Simulation summary

Compound	Case	Theory	Remark	Result
reaction Ru(hfac)2(CO)2* → Ru(CF3C(O)CC(CF3)O)(hfac)(CO)2* + H* on Ru(0001) precovered with 12.6 Si per nm²	1.59 nm² cell, hfac: hexafluoroacetylacetonate	RPBE//rev-vdW-DF2	the layer has a lower arrangement that the search missed; the layer rearranges into a lower form than its reference; the search may have missed a lower arrangement of the layer	energy of the transition state relative to the gas-phase reactant 2.45 eV
Al(CH₃)₂Cl* → Al(CH₃)Cl* + CH₃* on the Al/Sc-terminated Al₃Sc(111) surface with 16.4 preadsorbed Al atoms/nm²	1.16 nm² cell	optB88-vdW//rev-vdW-DF2	the same calculation in rev-vdW-DF2 missed its lab check on clean surfaces' barriers; the saddle has no imaginary mode on a rigid slab; the surface itself rearranges	energy of the transition state relative to the gas-phase reactant -1.30 eV
formation of CH₃CHI* and H* from CH₃CH₂I* on the Rh(111) slab with Cp preadsorbed at a surface density of 1.9 nm⁻²	1.57 nm² cell	r2SCAN+rVV10//rev-vdW-DF2	the same calculation in rev-vdW-DF2 missed its lab check on clean surfaces' barriers; any barrier to entering the layer is left out; only an estimate, as no saddle converged; the slab's lower magnetic state isn't used; a reactant or product has no intact minimum; further bonds break past the saddle	energy of the transition state relative to the gas-phase reactant -1.05 eV
reaction RuCp2* → Ru(cyclo[CCHCHCHCH])(Cp)* + H* on Al-terminated RuAl(100) precovered with 14.9 Al per nm²	1.61 nm² cell	r2SCAN+rVV10//rev-vdW-DF2	the same calculation in rev-vdW-DF2 missed its lab check on clean surfaces' barriers; the layer is metastable; DFT didn't follow the whole path	energy of the transition state relative to the gas-phase reactant 0.24 eV
reaction Al(EtCp)(CH3)2* → Al(CH3)2* + (EtCp)* on Al-terminated Ni2Al3(10-11)	-	RPBE//rev-vdW-DF2	-	energy of the transition state relative to the gas-phase reactant -0.16 eV
dissociation of adsorbed Al(CH₃)₂Cl into adsorbed Al(CH₃)Cl and CH₃ on the Al/Co-terminated CoAl(110) surface already bearing 6.6 CH₃ per nm²	0.91 nm² cell	rev-vdW-DF2	this method missed its lab check on clean surfaces' barriers; the barrier may be too high, as the path starts above the reactants' lowest state; the saddle has no imaginary mode on a rigid slab	energy of the transition state relative to the gas-phase reactant 0.44 eV; energy of the transition state less that on the clean surface, both relative to the gas 1.77 eV
the reaction Ir(EtCp)(chd)* → Ir(EtCp)* + chd* on Ir(211) precovered with 7.7 CO per nm²	1.82 nm² cell, chd: 1,3-cyclohexadiene	rev-vdW-DF2	this method missed its lab check on clean surfaces' barriers; the barrier may be far too high, as the path may not begin at the reactant's lowest pose; the saddle has no imaginary mode on a rigid slab	energy of the transition state relative to the gas-phase reactant -0.78 eV
SiH₃N(C(CH₃)(NCH₃))(CH₃)* → Me-amd* + SiH₃* on the Ni(111) surface	Me-amd: N,N'-dimethylacetamidinate	RPBE//rev-vdW-DF2	it probably has a faster way to split; only an estimate, as no saddle converged; a reactant or product has no intact minimum	energy of the transition state relative to the gas-phase reactant 0.58 eV